Simulation summary

| compound | symmetry | system | theory | remark | result |
|---|---|---|---|---|---|
| orthorhombic Fe2RhCo | Cmcm | (001) facet, 6.2 Å film | DFT (PBE) | - | mean distance to the nearest neighbour 2.467 Å; distance between the film's outermost nuclei 4.188 Å; shortest distance between two atoms 2.384 Å |
| trigonal Pb3C2Ge | P3m1 | (11-20) facet, 7.8 Å film | DFT (PBEsol) | - | mean distance to the nearest neighbour 2.295 Å; distance between the film's outermost nuclei 6.571 Å; shortest distance between two atoms 2.201 Å |
| B2 ScCu | Pm-3m | (110) surface, 9.2 Å film | DFT (PBE) | - | mean distance to the nearest neighbour 2.681 Å; distance between the film's outermost nuclei 7.007 Å; shortest distance between two atoms 2.670 Å |
| monoclinic TiVSi4 | P2/c | (001) facet, 8.7 Å film | DFT-LDA | - | mean distance to the nearest neighbour 2.425 Å; distance between the film's outermost nuclei 7.558 Å; shortest distance between two atoms 2.394 Å |
| HfZr2SnSe8 | C2/m | sheet, 1 layer | PBE+D3(BJ) | - | mean distance to the nearest neighbour 2.668 Å; height between the outermost atoms 3.564 Å; lattice constant a 3.759 Å; lattice constant b 13.10 Å |
| cubic MnAl12 | Im-3 | (001) facet, 11.1 Å film | DFT (r2SCAN) | - | mean distance to the nearest neighbour 2.604 Å; distance between the film's outermost nuclei 9.962 Å; shortest distance between two atoms 2.528 Å |
| beta-Sn | I41/amd | (100) facet, 11.9 Å film | DFT (PBE) | - | mean distance to the nearest neighbour 3.008 Å; distance between the film's outermost nuclei 8.958 Å; shortest distance between two atoms 3.008 Å |
| rhombohedral VWCN | R3m | (11-20) facet, 7.6 Å film | DFT (PBE) | - | mean distance to the nearest neighbour 1.951 Å; distance between the film's outermost nuclei 6.337 Å; shortest distance between two atoms 1.851 Å |
| hexagonal CsMgCl3 | P63/mmc | (10-10) facet, 6.2 Å film | DFT (PBEsol) | - | mean distance to the nearest neighbour 2.673 Å; distance between the film's outermost nuclei 3.861 Å; shortest distance between two atoms 2.466 Å |
| monoclinic Hf2TiS6 | C2/m | freestanding sheet, 2 layers | r2SCAN+D3(BJ) | - | mean distance to the nearest neighbour 2.474 Å; height between the outermost atoms 8.780 Å; mean spacing of the layers 5.847 Å |
| Al2Cu | P-3m1 | (10-10) surface, 5.0 Å film | DFT (PBE) | - | mean distance to the nearest neighbour 2.452 Å; distance between the film's outermost nuclei 3.601 Å; shortest distance between two atoms 2.444 Å |
| orthorhombic VPtNi | Imm2 | (110) facet, 10.8 Å film | DFT (PBE) | - | mean distance to the nearest neighbour 2.532 Å; distance between the film's outermost nuclei 8.637 Å; shortest distance between two atoms 2.476 Å |
| Mg3SSeTe | Imm2 | (100) surface, 10.7 Å film | DFT (PBEsol) | - | mean distance to the nearest neighbour 2.515 Å; distance between the film's outermost nuclei 9.292 Å; shortest distance between two atoms 2.389 Å |
| monoclinic Bi3SbSeTe5 | Cm | (010) facet, 6.5 Å film | DFT (PBE) | doubtful: the cell's symmetry or starting geometry may have kept it from a lower structure | mean distance to the nearest neighbour 2.861 Å; distance between the film's outermost nuclei 6.123 Å |
| Th2S3-type Ti2O3 | Pnma | (001) surface, 8.1 Å film | DFT (PBEsol) | - | mean distance to the nearest neighbour 1.955 Å; distance between the film's outermost nuclei 7.234 Å; shortest distance between two atoms 1.830 Å |
| Pt2Si | P-62m | (10-10) surface, 11.2 Å film | DFT (PBEsol) | - | mean distance to the nearest neighbour 2.400 Å; distance between the film's outermost nuclei 9.559 Å; shortest distance between two atoms 2.303 Å |
| orthorhombic Nb2VSi6 | C222 | (001) facet, 19.5 Å film | DFT (PBEsol) | - | mean distance to the nearest neighbour 2.518 Å; distance between the film's outermost nuclei 17.27 Å; shortest distance between two atoms 2.487 Å |
| K | Im-3m | (110) surface, 3.7 Å film | DFT (PBEsol) | doubtful | mean distance to the nearest neighbour 4.465 Å; shortest distance between two atoms 4.465 Å |
| orthorhombic Nb2GeS | Imm2 | (010) facet, 5.2 Å film | DFT (PBEsol) | - | mean distance to the nearest neighbour 2.502 Å; distance between the film's outermost nuclei 4.366 Å; shortest distance between two atoms 2.390 Å |
| orthorhombic TaNbCN | Pmm2 | (100) facet, 7.8 Å film | DFT (PBEsol) | - | mean distance to the nearest neighbour 2.121 Å; distance between the film's outermost nuclei 6.385 Å; shortest distance between two atoms 2.070 Å |
| orthorhombic Fe5Co | Cmmm | (010) facet, 12.0 Å film | DFT (PBEsol) | - | mean distance to the nearest neighbour 2.406 Å; distance between the film's outermost nuclei 9.891 Å; shortest distance between two atoms 2.393 Å |
| monoclinic CSi4 | C2/m | (110) facet, 7.1 Å film | DFT (PBE) | - | mean distance to the nearest neighbour 2.072 Å; distance between the film's outermost nuclei 7.438 Å; shortest distance between two atoms 1.338 Å |
| monoclinic Sn3Ge5S4Se4 | Pm | freestanding sheet, 2 layers | r2SCAN+rVV10 | - | mean distance to the nearest neighbour 2.504 Å; height between the outermost atoms 19.36 Å; mean spacing of the layers 11.04 Å |
| trigonal GaAlAsSb | P3m1 | (11-20) facet, 6.2 Å film | DFT (PBEsol) | - | mean distance to the nearest neighbour 2.488 Å; distance between the film's outermost nuclei 4.849 Å; shortest distance between two atoms 2.414 Å |
| YAlO3 | R-3c | (11-20) surface, 5.3 Å film | DFT (PBEsol) | - | mean distance to the nearest neighbour 1.912 Å; distance between the film's outermost nuclei 4.458 Å; shortest distance between two atoms 1.806 Å |
| monoclinic CoNiBr4 | C2/m | freestanding sheet, 1 layer | rev-vdW-DF2 | - | mean distance to the nearest neighbour 2.536 Å; height between the outermost atoms 2.897 Å; lattice constant a 3.605 Å; lattice constant b 6.356 Å |
| tetragonal Sr2Bi | I4/mmm | (100) facet, 7.5 Å film | DFT (PBEsol) | - | mean distance to the nearest neighbour 3.409 Å; distance between the film's outermost nuclei 6.346 Å; shortest distance between two atoms 3.258 Å |
| silver subfluoride (Ag2F) | - | (11-20) facet, 6.1 Å film | DFT (PBE) | - | mean distance to the nearest neighbour 2.452 Å; distance between the film's outermost nuclei 4.574 Å; shortest distance between two atoms 2.445 Å |
| α-quartz GeO2 | P3221 | - | DFT (PBEsol) | doubtful | mean distance to the nearest neighbour 1.769 Å; mean distance from Ge to its 4 nearest neighbours 1.772 Å |
| HfSiO4 | Cmmm | (010) surface, 6.6 Å film | DFT (PBE) | - | mean distance to the nearest neighbour 1.837 Å; distance between the film's outermost nuclei 5.904 Å; shortest distance between two atoms 1.736 Å |
| hexagonal InN | - | (11-20) facet, 9.0 Å film | DFT (PBE) | - | mean distance to the nearest neighbour 2.135 Å; distance between the film's outermost nuclei 7.238 Å; shortest distance between two atoms 2.079 Å |
| ZnSn2O5 | Cmcm | (001) surface, 10.4 Å film | DFT (PBE) | - | mean distance to the nearest neighbour 2.005 Å; distance between the film's outermost nuclei 8.772 Å; shortest distance between two atoms 1.903 Å |